When As2 Lu1 Mg2 in P3̄m1 (cell parameters taken from Mg₂LaAs₂) is calculated with r2SCAN, the average DOS within approximately ±0.2 eV of the Fermi level is 0.387 states/eV per atom.
When black P in Cmce (+4.5% shear strain between [100] and [001]) is calculated with rVV10, the average DOS within approximately ±0.2 eV of the Fermi level is 0.032 states/eV per atom, the energy relative to the unstrained structure is 6.833 meV atom⁻¹ and the shear component of the stress tensor is 2.370 GPa.
We ran r2SCAN50 on 2H-BaNiO3 in P63/mmc and found that its calculated band gap E_g is 6.2 eV.
We ran PBEsol+DMFT on ZrMoN in P31m and found that its max. long-lived d moment (PM state) is 0.066 μB, its instantaneous d-shell moment (maximum over sites) is 1.761 μB and its quasiparticle mass renormalization is 1.077.
When Cd2 Mg2 Te5 Zn1 in I4̄m2 is calculated with PET-MAD-S 1.6 (machine-learned potential), the enthalpy of formation is -0.8 eV atom⁻¹.
When Cu1 Ti1 W1 in P4/nmm (+3.6% (110) biaxial strain) is calculated with BEEF-vdW, the mean atomic volume is 16 A^3/atom.
We ran r2SCAN on Mo1 Ti1 V2 in Fm3̄m and found that its mean atomic volume is 15 A^3/atom.
We ran PET-MAD-S 1.6 (machine-learned potential) on Ag1 F6 Ga1 Rb1 in C2 and found that its bulk modulus is 31 GPa.